Within r2SCAN, an O atom (bonded to 2 In and 2 Ga; to 1 In and 2 Ga without the defect; 2.59 Å from the defect) at interstitial H (charge -1; as H on metal; nearest metals Ga at 1.6 Å, In at 2.0 Å, Ga at 2.7 Å, In at 2.7 Å and Ga at 3.3 Å) in amorphous InGaO_x (In/Ga = 1/1) (remark: such values missed their lab check; a learned potential made the glass; usually not the lowest form at this charge) is found to have a C_Q(¹⁷O) of -2.01 MHz and a η_Q of 0.50.

One CO2 molecule in borosilicate glass with a 4:15 molar ratio of boron to silicon (model composition Si30B8O72) (at one cell's bottleneck, in a ring of 8 Si, 2 B and 10 O atoms, centred 1.78 Å from the nearest atom of the undisturbed glass, closest contact C to O 2.39 Å, at the transition state) was studied in r2SCAN+rVV10 (remark: the glass is a bond-switching model), where its highest harmonic frequency of the guest (host atoms fixed) equals 2410 1/cm, its ω_harm of the guest (2nd highest mode, fixed host) equals 1350 1/cm, its rigid-host harmonic frequency ω of guest mode 3 (in descending order of frequency) equals 630 1/cm, its 4th largest harmonic wavenumber of the guest species with the host immobilized equals 620 1/cm, its 5th largest harmonic wavenumber of the guest species with the host immobilized equals 290 1/cm and its 6th largest harmonic wavenumber of the guest species with the host immobilized equals 250 1/cm.

Within ωB97X-D3(BJ), gaseous SbMe2(OSiMe3) (name: dimethyl(trimethylsiloxo)antimony) is found to have an energy of zero-point vibrations of 5.139 eV.

A Hf atom (bonded to 6 O at 1.90 to 2.79 Å; 2.4 Å from the defect's centre; 0.9 Å into the monoclinic HfO2 from the interface) at an O vacancy (charge +2; 2.5 Å into the monoclinic HfO2 from the interface) in a stack of m-HfO2(001)/a-SiO2 heterostructure was studied in HSE06 ΔSCF (remark: atoms' shifts narrowly missed their lab check; one small model of the interface; the frozen core made Hf's shifts 21% too large in test molecules), where its E_B(Hf 4f) − mean E_B(Hf 4f, interior of defect-free monoclinic HfO2) equals 0.76 eV.

An O atom (bonded to 4 Zn at 1.91 to 2.03 Å) in amorphous Ga-Zn oxide (Ga:Zn = 1:2) (defect-free, quenched sample 7) was studied in r2SCAN with semicore states (remark: such values missed their lab check; a learned potential made the glass), where its C_Q(¹⁷O) equals -2.34 MHz.

Within r2SCAN+rVV10, the (0 0 1) face of P in Cmce (black-phosphorus-type structure, axes a < c < b, 17.9 Å slab, relaxed in the 1×1 cell, cut between atomic planes 0.76 Å apart, for the P atom 2.09 Å below the outermost atom) is found to have an atomic displacement along the outward surface normal from the bulk-truncated position of -0.17 Å, a lateral atomic relaxation from the bulk-truncated position of 0.41 Å, a Bader charge of 0.06 e and a d_min(P-P) of 2.214 Å.

A neutral O atom on As's site in clean GaAs(001) with the c(4×4)β reconstruction (surface supercell of 1.28 nm²) was studied in HSE06-D3(BJ)//r2SCAN+rVV10 (remark: r2SCAN+rVV10 missed its lab check; includes a rearrangement of the surface; the dopant has lost some of that site's bonds), where its segregation energy from the eighth atomic layer to the top atomic layer (negative if favourable) equals -0.01 eV, its segregation energy from the eighth atomic layer to the second atomic layer (a fourfold site next to two anions) (negative if favourable) equals -0.79 eV, its segregation energy from the eighth atomic layer to the second atomic layer (a threefold site next to one anion) (negative if favourable) equals -1.32 eV and its segregation energy to the sixth atomic layer, referenced to the eighth layer (negative if favorable) equals -0.08 eV.

Carbon replacing oxygen in hexagonal La2O3 in P-3m1 (N↑ − N↓ equivalent to 0 μB at q = +4 and 1 μB at q = +3, higher-lying local minimum at q = +4) was studied in HSE06 (remark: one charge is never the lowest (negative U); the host also self-traps holes; such barriers missed their lab check, and real ones can be far lower), where its E_b,p (classical, CC diagram, q = +3 before capture) equals 0.39 eV and its Marcus barrier for hole capture in charge state +3 equals 0.39 eV.

the elementary step Si2Cl6* → SiCl2SiCl3* + Cl* on the Co/Si-terminated CoSi(100) surface precovered by 1.3 iPr-amd nm⁻² (1.56 nm² cell, iPr-amd: N,N'-diisopropylacetamidinate) was studied in optB88-vdW//rev-vdW-DF2 (remark: the same calculation in rev-vdW-DF2 missed its lab check on clean surfaces' barriers), where its energy barrier for the surface reaction from the adsorbed initial state equals 0.04 eV and its transition-state energy relative to the gas-phase reactant equals -1.52 eV.

Within transition-state theory on RPBE with r2SCAN+rVV10's prefactor, a single Ti adatom on Cu(110) under 1.5% of biaxial compression (remark: not checked against measurements; only a scale, as the barrier is under 3 kT) is found to have a rate constant k_hop(400 °C) per path, easiest direction of 1.9e+11 s⁻¹.

Nitrogen interstitial migration in MoP in P-6m2 was studied in RPBE on rescaled r2SCAN geometries (remark: not checked against measurements), where its classical energy barrier to three-dimensional migration (no ZPE) equals 2.27 eV and its ZPE-corrected 3D migration barrier (ZPE from r2SCAN) equals 2.22 eV.

Within HSE06, V_P close to the coherent In0.5Ga0.5As/InP(001) heterointerface, In0.5Ga0.5As strained to InP (2.3 Å into the InP from interface 1, site bonded to 4 In) (remark: one site in one model; one charge is only metastable; this method missed its lab check) is found to have an E_t − E_v (+1/-1), InP of 1.05 eV and a distance below the InP CBM of the Fermi level at which charge states +1 and -1 have equal formation energy of 0.27 eV.

subsurface B interstitial at the Al-terminated NiAl(100) surface (1.5 boron atoms per nm², in the most stable of the sites lying 2.15 to 4.3 Å under the surface) was studied in rev-vdW-DF2 (remark: run without spin, though it may be magnetic), where its maximum host-atom displacement equals 0.51 Å and its energy penalty for host lattice deformation equals 1.72 eV.

An O atom (bonded to 4 In; 3.37 Å from the defect) at an O vacancy (charge +2; the missing O was bonded to 4 In; nearest metals In at 2.1 Å, In at 2.4 Å, In at 2.6 Å, In at 3.1 Å and In at 3.1 Å) in amorphous InZnO_x (In/Zn = 5/1) was studied in HSE06 on r2SCAN geometries (remark: such values missed their lab check; a learned potential made the glass), where its C_Q(¹⁷O) equals -2.23 MHz.

Within LAK on r2SCAN geometries, an O atom (neighbours Ga at 1.83 Å (which has 3 O), Ga at 1.88 Å (4 O), Ga at 2.00 Å (5 O); 2.79 Å from the defect) at an O vacancy (charge +1; the missing O was bonded to 3 Ga; nearest metals Ga at 1.8 Å, Ga at 1.9 Å, Ga at 2.2 Å, Zn at 2.8 Å and Ga at 3.5 Å) in amorphous 1:2:1 indium-gallium-zinc oxide (remark: not checked against measurements; a learned potential made the glass; this form is never the stable one in HSE06) is found to have an isotropic component of the ¹⁷O hyperfine tensor of -55.3 MHz, a principal value of A(¹⁷O) with the smallest magnitude of -43.4 MHz, an intermediate-magnitude principal component of the oxygen-17 hyperfine interaction of -43.8 MHz and a ¹⁷O hyperfine coupling A_zz (largest-magnitude principal value) of -78.7 MHz.

The band of the rock of CH3 bonded to N (mixed with the antisymmetric N-C stretch of CH3 bonded to N; the lower in wavenumber of 2 such; 3 modes per cell) at the reacting site after the step SiMe3(NMe2) → SiMe3* + NMe2* on pristine m-HfO2(-111) surface (simulation cell of 1.3 nm²) was studied in rev-vdW-DF2 (remark: not checked against measurements; the product may have lower forms), where its integrated IR absorption intensity per cell, polarised along the surface normal equals 3.4 km/mol.